DFT results

monoclinic HfO2 in P21/c, As on Hf's site, net spin 1 μB at charge -2 and 0 μB at charge -3; HISS (remark: one charge is never the lowest (negative U); the same atoms are lower as another defect; such values missed their lab check); vertical photoionization energy (electron release from charge -3) 2.06 eV